* bilayer with antimonene on top of InSe: r2SCAN+rVV10 with HSE06 band edges (remark: this method failed a lab check: barrier for holes) band offset VBM(InSe) − VBM(antimonene) -1.50 eV
* Si/Si$_{0.75}$Ge$_{0.25}$ heterojunction on a (110) Si substrate: HSE06 + spin-orbit coupling band offset CBM(Si$_{0.75}$Ge$_{0.25}$) − CBM(Si) 0.0602 eV, band offset VBM(Si) − VBM(Si$_{0.75}$Ge$_{0.25}$) -0.276 eV, calculated band gap E$_{g}$ of Si 1.12 eV, calculated band gap E$_{g}$ of Si$_{0.75}$Ge$_{0.25}$ 0.907 eV [measured: the interface of Si with Si0.75Ge0.25: conduction band offset 20 meV (Si0.75Ge0.25's edge is the higher, film, SiGe compressively strained on unstrained Si, type II, heavily doped, uncertainty at least 60 meV, X-ray photoelectron spectroscopy); the interface of Si0.75Ge0.25 with Si: valence band offset 0.13 eV (Si0.75Ge0.25's edge is the higher)]
* NdZn(110) [Pm$\bar{3}$m]/TaN(100) [Fm$\bar{3}$m]: r2SCAN+rVV10 ideal work of separation (W$_{sep}$) 2.24 J/m^2, d$_{min}$ (film–substrate) 2.27 Å, work function of NdZn minus that of TaN 0.330 eV
* orthorhombic ZnSrO$_{2}$ (space group #62): derived from HSE06 and from an estimate of the branch point (r2SCAN) shifted branch-point energy relative to the valence band maximum 2.961 eV
* bilayer with BiOCl on top of Bi$_{2}$Te$_{2}$S: HSE06 with r2SCAN's spin-orbit shift calculated band gap E$_{g}$ of BiOCl 3.51 eV
* MgGeAs$_{2}$(100) [I$\bar{4}$2d]/AlGaN$_{2}$(010) [Pmc2$_{1}$] [wurtzite (10-10)] heterointerface: r2SCAN+rVV10 with HSE06 band edges band offset VBM(MgGeAs$_{2}$) − VBM(AlGaN$_{2}$) 2.20 eV, band offset CBM(MgGeAs$_{2}$) − CBM(AlGaN$_{2}$) -0.671 eV
* Pnma TiSi(210) on Pnna GeAsSe(001): r2SCAN+rVV10 (remark: this method failed a lab check: work of separation) ideal work of separation (W$_{sep}$) 0.810 J/m^2
* ZnSe(110) [F$\bar{4}$3m]/SnO$_{2}$(100) [P4$_{2}$/mnm]: r2SCAN+rVV10 ideal work of separation (W$_{sep}$) 0.465 J/m^2, d$_{min}$ (film–substrate) 2.03 Å, interface dipole potential step ΔV -0.465 eV
* Sn(110) [I4$_{1}$/amd]/Y$_{2}$C(0001) [R$\bar{3}$m]: r2SCAN+rVV10 ideal work of separation (W$_{sep}$) 2.31 J/m^2, d$_{min}$ (film–substrate) 3.06 Å, work function of Sn minus that of Y$_{2}$C 0.511 eV
* ZnGeP$_{2}$(110) [I$\bar{4}$2d]/ZnS(110) [F$\bar{4}$3m]: r2SCAN+rVV10 ideal work of separation (W$_{sep}$) 1.55 J/m^2, d$_{min}$ (film–substrate) 2.29 Å, interface dipole potential step ΔV 0.156 eV
* MgCO$_{3}$(10$\bar{1}$4) [R$\bar{3}$c]/Ga$_{2}$O$_{3}$(10$\bar{1}$1) [R$\bar{3}$c] heterointerface: r2SCAN+rVV10 with HSE06 band edges band offset VBM(MgCO$_{3}$) − VBM(Ga$_{2}$O$_{3}$) -0.310 eV, band offset CBM(MgCO$_{3}$) − CBM(Ga$_{2}$O$_{3}$) 2.21 eV
* Zr$_{5}$Ge$_{3}$/Si(111): r²SCAN interfacial energy per unit area (γ$_{int}$) 0.301 J/m^2
* Ba$_{3}$V$_{2}$O$_{8}$(0001) [R$\bar{3}$m]/MgAl$_{2}$O$_{4}$(111) [Fd$\bar{3}$m]: r2SCAN+rVV10 ideal work of separation (W$_{sep}$) 2.34 J/m^2, d$_{min}$ (film–substrate) 1.94 Å, interface dipole potential step ΔV -1.05 eV
* AlInP$_{2}$(112) [P$\bar{4}$m2] [zincblende (110)]/ZnF$_{2}$(100) [P4$_{2}$/mnm]: r2SCAN+rVV10 ideal work of separation (W$_{sep}$) 1.21 J/m^2, d$_{min}$ (film–substrate) 1.77 Å, interface dipole potential step ΔV -0.108 eV
* bilayer with BiTeBr on top of In2Se3-oct: r2SCAN+rVV10 interlayer adhesion energy 10.7 meV/Å^2, d$_{int}$ 3.42 Å, potential step due to the interface dipole -0.0494 eV
* I4/mcm TiSb2(101) on Fm-3m Cu(100), fit 3: r2SCAN+rVV10 ideal work of separation (W$_{sep}$) 2.07 J/m^2, d$_{min}$ (film–substrate) 2.47 Å, work function of TiSb$_{2}$ minus that of Cu -0.129 eV